DFT results

monoclinic InAlTe3 (Cc, no. 9); DFT-r2SCAN; electronic permittivity by r2SCAN 7.95
rhombohedral CaGe3Se4 (R3m, no. 160); DFT-r2SCAN; electronic permittivity by r2SCAN 15.65